Formula, Space group, System, Functional, Remark, Substitution energy [eV]
InAt3, C2/m, "mercury dopant on an indium site, 1 of 8 replaced", r²SCAN+D3(BJ), -, 1.90
InVO4-V, -, "manganese dopant on an indium site, 1 of 4 replaced", HSE06 hybrid DFT, doubtful: two programs disagree under PBEsol, -0.11
ZnS, P3m1, "tin dopant on a sulfur site (site 8 of 8), 1 of 24 replaced", DFT (PBEsol), doubtful, 4.38
cubic SrFeO3, -, "potassium dopant on a strontium site, 1 of 8 replaced", r2SCAN meta-GGA, -, 4.37
CdAl4As4Se, R3m, "tellurium dopant on an arsenic site (site 1 of 4), 1 of 16 replaced", HSE06 hybrid DFT, -, 1.22
WFePd6, P4/mmm, "Ni substituting for Fe, 1 in 4", HSE06 hybrid DFT, doubtful: it includes the strain energy of another functional's geometry, -1.27
CaWO4, I41/amd, "fluorine dopant on an oxygen site, 1 of 24 replaced", DFT (PBEsol), -, 1.10
SrAcO2I, I4mm, "sulfur dopant on an iodine site, 1 of 5 replaced", HSE06 hybrid DFT, doubtful: it includes the strain energy of another functional's geometry, 2.57
Hf2ZrS4Se2, P3m1, "tellurium dopant on a selenium site (next to 3 Hf), 1 of 8 replaced", optB88-vdW, -, 0.79
chalcopyrite CuAlS2, I-42d, "platinum dopant on an aluminum site, 1 of 8 replaced", TM, doubtful: it includes the strain energy of another functional's geometry, 3.80
In2GaAl3Sb6, Pmm2, "Sn substituting for Al (site 1 of 2), 1 in 6", DFT (PBEsol), doubtful, 0.72
Y3IrPd2Al3, P31m, "Pt substituting for Pd, 1 in 6", r2SCAN meta-GGA, -, -0.94
Sc2In3Ga3N8, P3m1, "Cd substituting for Ga (site 1 of 3), 1 in 12", DFT (PBEsol), -, 2.95
ZrIrPtZn, I-4m2, "hafnium dopant on a zirconium site, 1 of 8 replaced", DFT-LDA, doubtful: it includes the strain energy of another functional's geometry, -0.20
RbLi2BiCl6, R-3, "Pb substituting for Bi, 1 in 4", DFT (PBEsol), -, 0.99
ordered Cd0.4Zn0.6Se, I-4m2, "gallium dopant on a zinc site (site 1 of 2), 1 of 9 replaced", HSE06 hybrid DFT, doubtful: it includes the strain energy of another functional's geometry, 1.62